Task: estimate the r²SCAN+rVV10 result for the point defect Re_Ge in cristobalite-like GeSe2 (I-42d) (remark: this charge state isn't settled).
Answer: distance from the Re atom to its nearest neighbour, Se (charge -2) 2.32 Å, displacement of the Re atom from the lattice site (charge -2) 0.45 Å, distance from the Re atom to its nearest neighbour, Se (charge -3) 2.28 Å and displacement of the Re atom from the lattice site (charge -3) 0.53 Å